- BN (F-43m), B knock-on, single 35.7 eV recoil along [-1 -0.72 0.65] in a 184-atom cell at 0 K, 4-fold N coordination, launched 11° from the vector to a bonded neighbour, initial line of flight passing 0.3 Å from the N atom 1.5 Å ahead: r²SCAN molecular dynamics time of maximum potential energy 24.2 fs, displacement of the primary knock-on atom from its lattice site at maximum potential energy 0.81 angstrom, shortest B-B interatomic distance in the supercell during the trajectory 1.83 angstrom, minimum B–N distance reached in the cell 0.89 angstrom, shortest N-N interatomic distance in the supercell during the trajectory 1.22 angstrom